DFT results

- InAu2Pd in No. 119: HSE calculated band gap 0.0 eV
- Co2CuSrF8 in No. 65, (010) surface, 10.8 Å film: HISS calculated band gap 3.5 eV
- In2Sc3Se6 in No. 12, (010) surface, 17.3 Å film: HSEsol calculated band gap 0.0 eV
- RbLiSnCl6 in P312, (11-20) surface, 6.5 Å film: r²SCAN calculated band gap 3.5 eV
- TiZrCu6Li2Te8 in No. 216: HSE calculated band gap 1.9 eV
- NiCuMg2Ge2, film, in (010) orientation,, about 12 Å thick ({001} on the underlying tetragonal axes), with Zn for the outermost Mg: GGA-PBEsol calculated band gap 0.0 eV
- ZrRuIrAl in F-43m: GGA-PBEsol (remark: doubtful: the gap is so narrow that the bands may be crossed or inverted) calculated band gap 0.1 eV
- Au2PdTi in No. 59, (100) surface, 7.0 Å film: PBEsol+DMFT calculated band gap 0.0 eV
- BaAsP2 in No. 2: TPSS calculated band gap 0.6 eV
- SrCa4Ag2 in P21/m, (100) surface, 7.7 Å film: HSE calculated band gap 0.0 eV
- AlRu2Co2Ti3 in No. 12: r²SCAN calculated band gap 0.0 eV
- PdSr3Ca in No. 42: optB86b-vdW calculated band gap 0.0 eV